We ran r2SCAN+rVV10 on one triplet O2 molecule in As₂Se₃ glass (static structure, most stable location in one simulation box, center-to-nearest-atom distance in undisturbed glass: 2.86 Å, shortest contact: O···Se 3.15 Å) (remark: a learned potential made the glass; the search can miss sites where the gas takes an electron or reacts) and found that its Bader charge of the molecule is -0.08 e, its share of the free molecule's spin that stays on it is 0.97, its bond length in the molecule is 1.227 Å, its largest displacement of an atom of the glass is 0.31 Å and its strain energy of the glass is 0.05 eV.

We ran LAK on r2SCAN geometries on a Ga atom (bonded to 4 O at 1.79 to 1.90 Å) in amorphous In-Ga-Zn oxide (In:Ga:Zn = 3:2:1) (defect-free, quenched sample 4) (remark: such values missed their lab check; a learned potential made the glass) and found that its quadrupole coupling C_Q of ⁷¹Ga is 22.4 MHz.

We ran HSE on a complex of a tin-for-gallium substitution and a manganese-for-gallium substitution in GaN (gallium nitride) (charge +1, spin 2, about C1 symmetry, nucleus: N with 2 Ga at 1.94 to 1.95 Å, 1 Sn at 2.02 Å and 1 Mn at 2.06 Å, 2.06 Å from the atom with the most spin) and found that its principal ¹⁴N hyperfine value (smallest in size) is 4.11 MHz, its principal ¹⁴N hyperfine value (middle in size) is 4.79 MHz, its principal ¹⁴N hyperfine value (largest in size) is 6.82 MHz and its core-polarization part of the isotropic ¹⁴N hyperfine coupling is -0.61 MHz.

We ran binary-encounter-Bethe (BEB) theory on G0W0 levels//ωB97X-D3(BJ) on gaseous Et2O (name: diethyl ether) (remark: this method missed its lab check) and found that its peak total electron-impact ionization cross section is 13.6 Å².

When interstitial Ar in Dy2O3 in Ia-3 (with the pure elements as reservoirs) is calculated with HSE (remark: a lower state may be missing; the guest's 4f shell is frozen; not checked against measurements), the formation energy with Fermi level in mid gap is 4.69 eV, the most stable charge with Fermi level in mid gap is 0.00 e, the formation energy with Fermi level at valence band top (charge 0) is 4.69 eV and the formation energy with Fermi level at valence band top (charge -1) is 9.93 eV.

We ran r2SCAN+rVV10 on an MFM capacitor at 0 V (ferroelectric: Pca21 Hf₀.₅Zr₀.₅O₂ (111), both electrodes: Ir (111)) (6 cation planes thick, ordered alloy, fcc Ir strained to fit the film, abrupt single-domain model, polarization counted from cubic fluorite, with 1/2 O removed and 1/2 F added for each outermost cation at its top interface, polarized toward the top interface) (remark: the same calculation in HSE06 missed its lab check) and found that its electron barrier (interface that the polarization points away from) is 2.08 eV, its electron barrier (interface that the polarization points toward) is 2.06 eV, its hole barrier (interface that the polarization points away from) is 2.48 eV and its hole barrier (interface that the polarization points toward) is 2.50 eV.

When Cl migration by the interstitial mechanism in TiAl in P4/mmm (at the highest saddle for diffusion in three dimensions, Cl next to 3 Al and 3 Ti, host Al/Ti displaced off the lattice sites) is calculated with r²SCAN (remark: run without spin, though r2SCAN would give the crystal moments), the shortest Cl-Al distance is 2.11 Å, the shortest Cl-Ti distance is 2.14 Å, the distance of Cl from the nearest ideal Al site (a vacated one) is 1.42 Å, the distance of Cl from the nearest vacated Ti site is 1.4 Å and the length of Cl's hop is 1.77 Å.

We ran HSE06 ΔSCF on r2SCAN+rVV10 geometries on a surface Hf atom (bonded to 5 O and N, and to O of the adsorbate; 1.3 Å below the adsorbate-free surface's top heavy atom) beside intact adsorbed RuO4 on aminated monoclinic HfO₂(001) (bridging NH₂: 3.8 nm⁻², bridging OH: 3.8 nm⁻²) (adsorption density 0.95 nm⁻²) (remark: its lab check passed, but had no case like this; the surface is metastable, as it has a lower form; less sure for a transition metal in a compound) and found that its core-level Hf 4f7/2 binding-energy shift (relative to the substrate's own line) is -0.15 eV.